Calculated properties

| Crystal | Symmetry | Case | Theory | Remark | Result |
|---|---|---|---|---|---|
| antifluorite potassium telluride | - | - | r²SCAN+rVV10 | without LO-TO splitting | maximum zone-center phonon frequency (no LO-TO splitting) 115 cm⁻¹ |
| cubic LiRuIn$_{2}$ | No. 225 | - | r²SCAN | - | pressure dependence ∂ν$_{i}$/∂P of the highest-frequency vibration 4.9 cm-1/GPa; mode Grüneisen parameter γ of the highest optical phonon 1.54; minimum mode Grüneisen parameter γ$_{min}$ (ω ≥ 50 cm-1) 1.54; bulk modulus B 107 GPa |
| hexagonal ZrIr$_{3}$B$_{4}$ | No. 176 | - | r²SCAN | - | vib. free energy (50 K) 61 meV atom⁻¹; vib. free energy (100 K) 59 meV atom⁻¹; vib. free energy (200 K) 47 meV atom⁻¹; vib. free energy (298 K) 28 meV atom⁻¹; vib. free energy (600 K) -67 meV atom⁻¹; vib. free energy (1000 K) -250 meV atom⁻¹ |
| BaBPO5 | P3221 | at 600 K | r²SCAN | - | median group speed of heat-carrying modes in the direction of poorest heat conduction 2.1 km s⁻¹; median τ of heat-carrying phonons along the direction of lowest κ 4.2 ps |
| triclinic VO(SeO$_{3}$)·H$_{2}$O | No. 2 | - | r²SCAN+U+rVV10 and HSE06 | - | highest infrared-active longitudinal optical mode frequency 3692 cm⁻¹ |
| orthorhombic LiGe$_{2}$N$_{3}$ | No. 36 | - | r²SCAN | - | square of the largest thickness-shear coupling factor k 1.8 %; maximum e$_{31}$,f of a clamped film 0.52 C/m²; largest piezoelectric energy harvesting (PEH) figure of merit 3.3 GPa |
| Y3AlVS7 | P63 | - | r²SCAN | - | constant-volume specific heat capacity at 298 K 0.470 kJ/(kg K) |
| monoclinic CrTi$_{2}$F$_{9}$ | No. 5 | - | r²SCAN+U and HSE06 | - | highest infrared-active longitudinal optical mode frequency 719 cm⁻¹ |